DFT results

Within PBEsol, Ta2VC3 (tantalum vanadium carbide) (space group C2/m, No. 12) is found to have a total magnetic moment per atom of 0.0 Bohr magnetons per atom.